Simulation summary

At the MACE-MPA-0 (machine-learned potential) level, Cd4 Mg1 O5 (space group I4/m) (+2% strain along the [100] axis, no transverse cell relaxation) shows an energy relative to the unstrained cell of 2.685 meV/atom and a uniaxial stress, positive in tension of 3.212 GPa. According to WC, B8 BaO (ε_biax = -0.8% in the (11-20) plane) has an energy relative to the unstrained cell of 1.104 meV/atom and a mean in-plane stress, positive in tension of -1.083 GPa. According to DFT-r2SCAN, Mo1 O6 Sr3 (space group C2/m) (-0.75% [010] uniaxial strain) has an energy relative to the unstrained cell of 0.388 meV/atom and a uniaxial stress, positive in tension of -0.950 GPa. At the DFT-PBEsol level, Cl5 Rb2 Sb1 Se1 (space group I4mm) (applied [110]–[001] shear of +2.25%) shows an energy relative to the unstrained cell of 0.359 meV/atom and a shear stress of 0.173 GPa. At the DFT (LDA) level, Cd1 F6 Hf1 (space group P4/mmm) (ε_biax = -0.75% in the (001) plane) shows an energy relative to the unstrained cell of 1.887 meV/atom and a mean in-plane stress, positive in tension of -2.084 GPa. At the PET-OMat-S (machine-learned potential) level, Gd1 Te2 (space group P4/nmm) (-1% [001] uniaxial strain) shows an energy relative to the unstrained cell of 0.725 meV/atom and a uniaxial stress, positive in tension of -0.790 GPa. According to PET-OMat-S (machine-learned potential), Al5 Co2 Ni2 Rh1 (space group Amm2) (ε_biax = -0.5% in the (010) plane) has an energy relative to the unstrained cell of 0.670 meV/atom and a mean in-plane stress, positive in tension of -1.773 GPa. According to DFT-PBEsol, β-MoSi2 (space group P6222) (ε_biax = +1.6% in the (10-10) plane) has an energy relative to the unstrained cell of 10.34 meV/atom and a mean in-plane stress, positive in tension of 7.767 GPa. At the PET-OMat-S (machine-learned potential) level, Cl1 O3 Rb1 U1 (space group P21/m) (+3% [100] uniaxial strain) shows an energy relative to the unstrained cell of 2.293 meV/atom and a uniaxial stress, positive in tension of 1.056 GPa. According to DFT-r2SCAN, Pb4 S1 Te3 (space group P4/mmm) (+2% [001] uniaxial strain) has an energy relative to the unstrained cell of 4.350 meV/atom and a uniaxial stress, positive in tension of 2.040 GPa. According to SOGGA, Cd1 Hg2 Mg1 Se4 (space group P3m1) (ε_biax = -2% in the (0001) plane) has an energy relative to the unstrained cell of 5.722 meV/atom and a mean in-plane stress, positive in tension of -1.610 GPa. According to vdW-DF-cx, Al1 Lu2 Nb1 O7 (space group Cm) (ε_biax = +0.8% in the (001) plane) has an energy relative to the unstrained cell of 1.097 meV/atom and a mean in-plane stress, positive in tension of 1.546 GPa. According to EAM (force field), Al1 Mg2 Ni1 (space group P63/mmc) (-0.75% [1-100] uniaxial strain) has an energy relative to the unstrained cell of 0.102 meV/atom and a uniaxial stress, positive in tension of -0.222 GPa. At the r²SCAN+D3(BJ) level, C2 Hg1 N2 Se2 (space group P21/c) (-1% [010] uniaxial strain) shows an energy relative to the unstrained cell of 0.083 meV/atom and a uniaxial stress, positive in tension of -0.128 GPa. At the PET-OMAD-S+D3(BJ) (machine-learned potential) level, Bi2 Te3 (space group P-3m1) (ε_biax = -1% in the (0001) plane) shows an energy relative to the unstrained cell of 1.274 meV/atom and a mean in-plane stress, positive in tension of -0.612 GPa. According to PET-OMat-S (machine-learned potential), P1 Sc2 Se1 (space group Pmmn) (ε_biax = -0.75% in the (001) plane) has an energy relative to the unstrained cell of 1.235 meV/atom and a mean in-plane stress, positive in tension of -1.353 GPa. At the optB88-vdW level, TiPtS2Se2 (space group P-3m1) (-0.75% biaxial strain in the (11-20) plane) shows an energy relative to the unstrained cell of 0.656 meV/atom and a mean in-plane stress, positive in tension of -0.665 GPa. At the MS-B86bl level, Al3 As1 In1 Sb3 (space group P3m1) (+2% (11-20) biaxial strain, out-of-plane dimension fixed) shows an energy relative to the unstrained cell of 8.638 meV/atom and a mean in-plane stress, positive in tension of 2.294 GPa. At the DFT-PBEsol level, AgCu2In5 (space group Cm) (-2.4% biaxial strain in the (001) plane) (remark: doubtful) shows an energy relative to the unstrained cell of 6.161 meV/atom. At the PET-MAD-S 1.6 (machine-learned potential) level, Hf3 Nb1 O8 (space group Cmmm) (+1.5% [010] uniaxial strain) shows an energy relative to the unstrained cell of 4.279 meV/atom and a uniaxial stress, positive in tension of 8.431 GPa. According to rev-vdW-DF2, Ag1 Ga1 P2 Se6 (space group P-31c) (ε_biax = +1% in the (0001) plane) has an energy relative to the unstrained cell of 1.557 meV/atom and a mean in-plane stress, positive in tension of 1.111 GPa. According to GFN1-xTB (tight binding), In5P4Sb (space group I-4m2) (+1.5% uniaxial strain along [001], other dimensions held) has an energy relative to the unstrained cell of 1.644 meV/atom and a uniaxial stress, positive in tension of 1.243 GPa. At the PET-OMAD-S (machine-learned potential) level, Hf2CS MAX phase (space group P63/mmc) (-3% (0001) biaxial strain, out-of-plane dimension fixed) shows an energy relative to the unstrained cell of 34.96 meV/atom and a mean in-plane stress, positive in tension of -13.75 GPa. According to DFT-r2SCAN, wurtzite-derived Zn2PN3 (ε_biax = +1% in the (001) plane) has an energy relative to the unstrained cell of 2.509 meV/atom and a mean in-plane stress, positive in tension of 3.937 GPa.